{"compound": "amorphous SiO₂ with a surface OH density of 4.1 nm⁻²", "system": "C atom (in a molecule with no bond to the surface; bonded to H, 2 C and Ru; one of 5 alike) of intact adsorbed RuCpEt(CO)2, adsorbed at a surface density of 0.69 × 10¹⁴ per cm²", "method": "HSE06 ΔSCF on r²SCAN+rVV10 geometries", "remark": "its lab check passed, but had no case like this; one small patch, and a learned potential made the glass; the surface is metastable, as it has a lower form", "carbon 1s ionisation energy referred to the adsorbate-free surface's vacuum level after calibration against a single measured line [eV]": 290.23}